FeF2 (space group C2/m, no. 12), (110) surface, 12.0 Å thin film
functional: HSE06
remark: not the ground state
magnetic moment per atom: 1.33 Bohr magnetons per atom

Hf3Ti2Se9Te (space group P3m1, no. 156)
functional: SG4
DOS within ~0.4 eV of E_F: 0.261 states/eV per atom